Simulation summary

## gaseous FeF(CO)4⁻, anion of: tetracarbonylfluoroiron
ωB97M-V//ωB97X-D3(BJ) results
spin degeneracy of the electronic ground state: 1

## polar o-ZrO2 co-doped on the cation sublattice with Ga (6.25%) and Ta (6.25%), fully relaxed, one Zr28Ga2Ta2O64 SQS, uniform switching through the tetragonal P4_2/nmc structure
r²SCAN results
remark: the same calculation in r2SCAN+rVV10 missed its lab check; real films switch at far lower fields
Ec,int from the path's maximum slope, forward direction: 5.5 MV/cm
intrinsic switching field from the maximum slope of the energy path, backward: 6.6 MV/cm